DFT results

- amorphous SiO<sub>2</sub> with 4.1 OH nm⁻² after the reaction O-H* + MoOF<sub>4</sub> → O-MoOF<sub>3</sub>* + HF, reaction MoOF3* + H2 → MoHF3(OH)*, 1.45 nm² supercell, gas pressure 10 Pa: transition-state theory on optB88-vdW//r2SCAN+rVV10 (remark: not checked against measurements; one patch of a glass that a learned potential made; the slab has a lower form; with estimated vibrations) log10 of the rate constant from the adsorbed state in s⁻¹ at 250 °C -13.6